Calculated properties

| formula | theory | remark | segregation energy referenced to the solute's lowest-energy site in bulk Mo (negative values favor segregation) [eV] |
|---|---|---|---|
| Si diffusion along the Σ13 (431)[-111] symmetric tilt grain boundary in bcc Mo | DFT-PBEsol | the same calculation in r2SCAN missed its lab check | -0.69 |